Computed values

scalar-relativistic ωB97M-V predicts that an isolated neutral Cd–In atom pair (lowest electronic state found, head-on collision, by centre-of-mass energy) (remark: not checked against measurements) has a distance of closest approach at 1000 eV of 0.718 Å and a distance of closest approach at 3000 eV of 0.519 Å.
ωB97M-V//ωB97X-D3(BJ) gives dissociative electron capture by gaseous SnClBr₃ to give SnBr₃⁻ and atomic chlorine (remark: not checked against measurements) a thermodynamic threshold (T = 0 K) of -0.53 eV.
r2SCAN gives a pair made of germanium incorporated on the silicon sublattice and the nitrogen vacancy in β-silicon nitride (on the N site with 3 Si neighbours at a mean 1.73 Å, net spin 0 μB at charge +1 and 1 μB at charge 0, in a metastable form at charge +1) (remark: such values missed their lab check) a full width at half maximum of the emission band at 0 K for electron capture at charge +1 of 0.54 eV and a full width at half maximum of the emission band at 0 K for hole capture at charge 0 of 0.54 eV.
r2SCAN-D4/SMD//B3LYP-D4 with no outer waters predicts that the aqueous conversion of [Co(C2H7NO)(H2O)4]³⁺ (octahedral, singlet, ligand bound by 1 alcohol OH and 1 amine N, protonated at coordinated alcohol O) to [Co(C2H7NO)(H2O)5]³⁺ (octahedral, quintet, ligand bound by 1 alcohol O, protonated at amine N) (balanced by liquid water; ligand, in any protonation state: ethanolamine) (remark: not checked against measurements) has a standard Gibbs energy difference (products − reactants) at 25 °C of 0.5 kJ/mol.